DFT results

Within WC, Al2CoNi2 (space group I4/mmm) is found to have an electronic DOS in a window of about ±0.2 eV centered on the Fermi energy of 0.527 states/eV per atom. Sr4ScNbS8 (space group C2/m) was studied in MACE-MPA-0 (machine-learned potential), where its min. optical phonon freq. at Γ (imag. as negative) equals -92.03 cm^-1. Within PET-OMat-S (machine-learned potential), ReO3-type tungstia (remark: without LO-TO splitting) is found to have a maximum zone-center phonon frequency (no LO-TO splitting) of 621 cm^-1. Mo2SeTe3 (space group P-6m2) (-1% equibiaxial strain in (0001)) was studied in rev-vdW-DF2 (remark: doubtful: the k-points may have missed a band edge, or a crossing of bands), where its electron effective mass equals 0.59 mₑ. Within PBE, Li6SiMoO8 (space group Pm) (-1.5% biaxial strain in the (001) plane) is found to have an a of 4.937 Å, a unit cell dimension b of 6.250 Å, a unit-cell edge length c of 5.516 Å, a mass density of 2.865 g/cm3, a ⟨d_NN⟩ of 1.784 Å and a shortest bond length from Si to its first coordination sphere of 1.649 Å. Cl2Cu3O4Sr2 (space group I4/mmm) was studied in r2SCAN, where its degree of spin polarisation around E_F equals 12.23 %. AsIn6P5 (space group Pm) (+2% equibiaxial strain in (001)) was studied in PBEsol, where its volume per atom equals 26.6 A^3/atom. Within PBEsol, F2O5Pb3Sc2 (space group I4/mmm) (remark: doubtful) is found to have an electron effective mass of 0.43 mₑ. Within PET-OMat-S+D3(BJ) (machine-learned potential), BiSb3Te6 (space group R3m) is found to have a volume per atom of 32.5 A^3/atom. Within PBE, C2SiTi (space group P3m1) (-3% uniaxial strain parallel to [0001]) is found to have a min. optical phonon freq. at Γ (imag. as negative) of 108.7 cm^-1, a one-third of the trace of the high-frequency dielectric tensor of 12.51 and a mean long-wavelength refractive index of 3.537. Mo2ReS8Ti (space group P3m1) (+3% equibiaxial strain in (0001)) was studied in PBE+D3(BJ), where its a equals 3.291 Å, its unit-cell edge length c equals 23.44 Å, its mass density equals 5.155 g/cm3, its ⟨d_NN⟩ equals 2.420 Å, its shortest bond length from Re to its first coordination sphere equals 2.389 Å and its maximum distance from Re to its first-shell neighbors equals 2.400 Å. MoSe4W (space group Pmmn) (-4.5% uniaxial strain parallel to [001]) was studied in GFN1-xTB (tight binding) (remark: without LO-TO splitting), where its maximum zone-center phonon frequency (no LO-TO splitting) equals 312 cm^-1.